First-principles data

Q: What does r²SCAN give for CuZnGaSe3(100) surface (space group Cm) (remark: may be polar)?
A: The surface energy per unit area is 0.53 J/m^2.

Q: What does r²SCAN give for NdRh3H6(121) surface (space group Cm)?
A: The surface energy per unit area is 0.92 J/m^2.

Task: estimate the r²SCAN+U result for CaNiAs2O7(110) surface (space group P21/c).
Answer: surface energy per unit area 0.77 J/m^2

Q: What does r²SCAN give for the (111) surface of Tl2Ru2O7 (space group Fd-3m)?
A: The surface energy per unit area is 1.01 J/m^2.

Q: What does r²SCAN+rVV10 give for ThSn2(021) surface (space group Cmcm)?
A: The surface energy per unit area is 1.08 J/m^2.

Task: estimate the r²SCAN+rVV10 result for AgCuMgSiTe4(001) surface (space group I-4).
Answer: surface energy per unit area 0.54 J/m^2

Q: What does r²SCAN+rVV10 give for Zn5TeSe4(100) surface (space group I-4m2)?
A: The surface energy per unit area is 0.51 J/m^2.

Q: What does r²SCAN give for Sc2Pt4Al3(101) surface (space group Cmce)?
A: The surface energy per unit area is 1.62 J/m^2.

Task: estimate the r²SCAN+rVV10 result for the (0001) surface of CaMgZnP2 (space group P3m1).
Answer: surface energy per unit area 0.84 J/m^2

Q: What does r²SCAN give for Mg6Pt(221) surface (space group Cmcm)?
A: The surface energy per unit area is 0.91 J/m^2.

Q: What does r²SCAN give for LiMgPdSn-type TiFeCoAl(100) surface (no spin) (remark: may be polar)?
A: The surface energy per unit area is 3.42 J/m^2.

Q: What does r²SCAN give for ScMo2O6(010) surface (space group P21/c)?
A: The surface energy per unit area is 1.06 J/m^2.

Q: What does r²SCAN+D4 give for ScSe5(021) surface (space group Cmcm)?
A: The surface energy per unit area is 0.30 J/m^2.

Q: What does r²SCAN give for CuInAl4S8(110) surface (space group F-43m)?
A: The surface energy per unit area is 0.56 J/m^2.

Task: estimate the r²SCAN+rVV10 result for the (110) surface of CuHg2BS4 (space group I-4).
Answer: surface energy per unit area 0.51 J/m^2

Q: What does r²SCAN give for Ta7Mo5(110) surface (space group P4/mmm)?
A: The surface energy per unit area is 2.76 J/m^2.

Q: What does r²SCAN give for TmRh6Si4(10-10) surface (space group P-6m2)?
A: The surface energy per unit area is 2.31 J/m^2.

Task: estimate the r²SCAN result for Ag3AsSe4(110) surface (space group Pmn21).
Answer: surface energy per unit area 0.20 J/m^2

Task: estimate the r²SCAN result for the (13-3) surface of CuGe2As3 (space group Cc).
Answer: surface energy per unit area 0.72 J/m^2

Task: estimate the r²SCAN result for the (110) surface of In4GeS4 (space group Pa-3).
Answer: surface energy per unit area 0.66 J/m^2

Task: estimate the r²SCAN result for Sr2MnSbO6(100) surface (space group I4/m).
Answer: surface energy per unit area 1.28 J/m^2

Task: estimate the r²SCAN+rVV10 result for CsI2F(111) surface (space group P4/mmm).
Answer: surface energy per unit area 0.18 J/m^2

Task: estimate the r²SCAN result for EuY2O4(311) surface (space group Fd-3m).
Answer: surface energy per unit area 1.18 J/m^2

Q: What does r²SCAN give for SmGaSb2(111) surface (space group C2221)?
A: The surface energy per unit area is 0.70 J/m^2.

Task: estimate the r²SCAN result for CoNi7(111) surface (space group Fm-3m).
Answer: surface energy per unit area 2.15 J/m^2

Task: estimate the r²SCAN result for beta-VTeO4(010) surface (space group P21/c).
Answer: surface energy per unit area 0.42 J/m^2

Q: What does r²SCAN give for ScNb3C4(201) surface (space group Cmmm)?
A: The surface energy per unit area is 1.53 J/m^2.

Task: estimate the r²SCAN result for Sr4As2O(101) surface (space group I4/mmm).
Answer: surface energy per unit area 0.66 J/m^2

Q: What does r²SCAN give for the (221) surface plane of Ca2BiO2(AsO4) (space group Cmc21)?
A: The surface energy per unit area is 0.76 J/m^2.

Task: estimate the r²SCAN result for Ba3Ag3Au2(22-41) surface (space group P-62m).
Answer: surface energy per unit area 0.55 J/m^2

Task: estimate the r²SCAN result for L12 TiIr3(221) surface.
Answer: surface energy per unit area 2.97 J/m^2

Q: What does r²SCAN give for Sc6Ni16Si7 G-phase(311) surface?
A: The surface energy per unit area is 2.27 J/m^2.